LAK predicts that TaSbO5 [I4mm] has a theoretical Eg (direct) of 2.373 eV.
PET-MAD-S 1.6 (machine-learned potential) predicts that NbHfSi2C4 [No. 156] (ε_[0001] = +0.75%, uniaxial) has a mean atomic volume of 12.8 Å³/atom.
DFT-PBE gives Zn2MgO3 [No. 44] (ε_biax = +3% in the (001) plane) a mean atomic volume of 12.4 Å³/atom.
PET-OMAD-S (machine-learned potential) gives TaSi2CGe2 [No. 8] an enthalpy of formation of 0.29 eV per atom.
DFT (r2SCAN) gives Mn2K14O9 [No. 147] a theoretical k-mesh bandgap (can be wider than the actual bandgap, values under 0.1 eV given as 0) of 0.80 eV.
hybrid DFT (HSE06) predicts that AlB5N6 [P-6m2] has a theoretical Eg of 4.63 eV.
HSEsol gives VCr2AlO6 [R3] (+2% biaxial strain in the (0001) plane, other dimensions held) (remark: not the ground state) a net magnetic moment μ of 0.80 μ_B/atom.
rSCAN predicts that Ga2PtMn [No. 225] (lattice fixed to that of MnCoGa2) has a mean Fermi speed of 3.156 10⁵ m/s and a highest spin moment of any atom of 2.540 Bohr magnetons.
DFT-PBEsol predicts that AuSbSn2 [No. 164] has a D(E) averaged from about 0.2 eV below to about 0.2 eV above EF of 0.458 states/eV per atom.
PET-OMAD-S (machine-learned potential) predicts that InScN2 [No. 5] has a lowest zone-center optical phonon frequency (negative if imaginary) of 131.5 1/cm.
rSCAN predicts that Ru3Mn [No. 47] (remark: doubtful) has a net magnetic moment μ of 0.58 μ_B/atom.
GW (G0W0@PBEsol) gives ZnCdS2 [No. 156] (ε_biax = +2% in the (0001) plane) a theoretical Eg of 2.37 eV.
DFT-PBEsol predicts that SnPbS2 [No. 166] (ε_biax = +1% in the (11-20) plane) has a length of lattice vector c of 20.38 Å, a density of 6.481 g/cm^3, an average distance from each atom to its closest neighbor of 2.898 Å, a minimum distance from S to its nearest neighbors of 2.881 Å, a maximum first-shell S–neighbour separation r_max of 2.974 Å and an out-of-plane strain ε⊥ for the (11-20) orientation of -0.749 %. When unstrained SnPbS2 (teallite, Pnma) is measured, the density is 6.36 g/cm³ (measured specific gravity).
PET-MAD-S 1.6 (machine-learned potential) gives InPtLa [No. 189] an enthalpy of formation of -1.11 eV per atom.
PET-OMAD-S (machine-learned potential) gives VGaC2 [No. 8] (remark: without LO-TO splitting) a highest-frequency Γ mode without LO–TO splitting of 844 1/cm.
PBE0@PBE gives Cd2MgSSe2 [No. 44] a theoretical Eg of 2.69 eV.
PET-MAD-S 1.6 (machine-learned potential) gives an isolated sheet of BiSb3Se4Te2 (biaxial in-plane strain ε = -0.8%) a strain energy of 0.872 meV/atom and a mean in-plane stress (σxx + σyy)/2 (negative in compression) of -0.595 N/m.
DFT-PBEsol gives SnMg2SiP4 [No. 82] (remark: doubtful) an electron effective mass of 0.60 m₀.
DFT-PBEsol gives RuHfSr2O6 [No. 87] a mean atomic volume of 12.7 Å³/atom.
DFT-PBE gives Mn2CdZnO4 [P4/mmm] (remark: not the ground state) a net magnetic moment μ of 1.24 μ_B/atom.
BLYP gives FePd [No. 123] a net magnetic moment μ of 1.49 μ_B/atom. Experimentally, FePd (disordered fcc, Fm-3m) has a saturation moment per atom of 1.5 μB (298 K, atomically disordered).
DFT-PBE predicts that ReCrO4 [Immm] (+1.5% uniaxial strain along [001]) has a net magnetic moment μ of 0.01 μ_B/atom.
SCAN gives 3C-silicon carbide a theoretical Eg (direct) of 5.060 eV. In experiments on it, the smallest direct gap is 6.0 eV (3C, 298 K).
GLLB-SC gives defect chalcopyrite mercury gallium selenide (ε_biax = -3% in the (110) plane) a harmonic mean of the directional hole effective masses of 0.281 m₀.
SevenNet-0 (machine-learned potential) gives MgCuNi [No. 156] a lowest zone-center optical phonon frequency (negative if imaginary) of 62.98 1/cm.
TPSS predicts that AlGaIn2Sb4 [No. 156] (-3.6% biaxial strain in (11-20), no Poisson relaxation) has a D(E) averaged from about 0.2 eV below to about 0.2 eV above EF of 0.021 states/eV per atom.
WC predicts that zinc-blende SiGe [F-43m] (remark: doubtful: it includes the strain energy of another functional's geometry) has a total-energy difference E − E_P-6m2 of -12.00 meV/atom.
PET-OMAD-S (machine-learned potential) predicts that Hf3CN2 [P2/m] has a Voigt–Reuss–Hill shear modulus of 167.9 GPa, a Young's modulus E in the Hill approximation of 412.1 GPa, an isotropic Poisson ratio (VRH) of 0.227, a polycrystalline longitudinal sound velocity of 5.897 km/s, a transverse elastic wave velocity in the polycrystal of 3.505 km/s and a Debye characteristic temperature from elastic data of 509.7 K.
DFT-PBE gives AsTaO4 [No. 65] (relaxed from Cmmm) an enthalpy of formation of -1.96 eV per atom.
DFT-PBEsol predicts that Rh3Pt5 [No. 139] (ε_biax = +0.5% in the (001) plane) has an out-of-plane strain ε⊥ for the (001) orientation of -0.581 %.
GFN1-xTB (tight binding) predicts that Mo2W2S3Se5 [No. 156] (4 GPa) has a mean atomic volume of 17.3 Å³/atom.
DFT-PBEsol predicts that AlNiRhRu [No. 216] has a density of 9.534 g/cm^3, an average distance from each atom to its closest neighbor of 2.540 Å, a unit-cell edge length a of 5.865 Å and a mean distance d_avg of the 8 nearest atoms from the Rh site of 2.540 Å.